Computed values

Crystal; Space group; System; Functional; Remark; Result
BaZn2Ni; R-3m, No. 166; -; DFT (PBEsol); -; "D(E) averaged from about 0.2 eV below to about 0.2 eV above EF 0.666 states/eV per atom; Fermi velocity averaged over the Fermi surface 4.563 10⁵ m/s; G_VRH 17.84 GPa; isotropic Young's modulus in the Voigt–Reuss–Hill (VRH) scheme 48.23 GPa; elastic stiffness coefficient c11 113.4 GPa; elastic stiffness coefficient c12 45.85 GPa"
LaRu2P2; I4/mmm, No. 139; -; r2SCAN+rVV10; -; D(E) averaged from about 0.2 eV below to about 0.2 eV above EF 0.523 states/eV per atom
In4N2PAs; P3m1, No. 156; -; DFT (PBEsol); -; D(E) averaged from about 0.2 eV below to about 0.2 eV above EF 0.114 states/eV per atom
Ti3PtCo2; P4/mmm, No. 123; -; DFT-LDA; -; "D(E) averaged from about 0.2 eV below to about 0.2 eV above EF 1.310 states/eV per atom; maximum spin magnetic moment on a single atom 0.000 Bohr magnetons"
Y2SnN2; I4/mmm, No. 139; -; OFR2; -; D(E) averaged from about 0.2 eV below to about 0.2 eV above EF 0.154 states/eV per atom
Y2ZrNiCu2Al3; Amm2, No. 38; -; HSE06 hybrid DFT; doubtful: it relaxed to a cell whose proportions differ from the given one's by over 8%; D(E) averaged from about 0.2 eV below to about 0.2 eV above EF 0.466 states/eV per atom
VNbC; R3m; -; SCAN; -; "D(E) averaged from about 0.2 eV below to about 0.2 eV above EF 0.812 states/eV per atom; Fermi velocity averaged over the Fermi surface 2.677 10⁵ m/s"
ThCr2Si2-type SrCo2Si2; -; under biaxial strain of -0.5% in the (001) plane; r2SCAN+rVV10; -; "D(E) averaged from about 0.2 eV below to about 0.2 eV above EF 0.324 states/eV per atom; E(ε) − E(0) 0.599 meV/atom; avg. in-plane stress (+ = tension) -1.120 GPa"
Ti4PtAg; P4/mmm, No. 123; -; AM05; -; D(E) averaged from about 0.2 eV below to about 0.2 eV above EF 0.603 states/eV per atom
HgInPTe; R3m; -; DFT (PBEsol); -; D(E) averaged from about 0.2 eV below to about 0.2 eV above EF 0.039 states/eV per atom
ScMnAsO; P4/nmm, No. 129; -; rVV10; -; "D(E) averaged from about 0.2 eV below to about 0.2 eV above EF 0.383 states/eV per atom; electron spin polarization in an energy window around EF -37.66 %; maximum spin magnetic moment on a single atom 1.737 Bohr magnetons"
PdNiGe2Si2; R-3m, No. 166; lattice parameters set to CoNiGe2Si2 values; OFR2; -; D(E) averaged from about 0.2 eV below to about 0.2 eV above EF 0.316 states/eV per atom
Ta2Nb3N5; P-6m2, No. 187; -; WC; -; D(E) averaged from about 0.2 eV below to about 0.2 eV above EF 0.090 states/eV per atom
Mg2WCu3; P4/mmm, No. 123; lattice parameters set to Mg2WRh3 values; HSE06 hybrid DFT; -; D(E) averaged from about 0.2 eV below to about 0.2 eV above EF 0.330 states/eV per atom
niggliite (PtSn); -; +1.5% (0001) biaxial strain, out-of-plane dimension fixed; HSE06 hybrid DFT; -; "D(E) averaged from about 0.2 eV below to about 0.2 eV above EF 0.311 states/eV per atom; Fermi velocity averaged over the Fermi surface 12.37 10⁵ m/s; E(ε) − E(0) 8.783 meV/atom; avg. in-plane stress (+ = tension) 4.598 GPa"
LiMgLaPd2; I-4m2, No. 119; +1.6% strain applied along the [100] axis; WC; -; D(E) averaged from about 0.2 eV below to about 0.2 eV above EF 0.484 states/eV per atom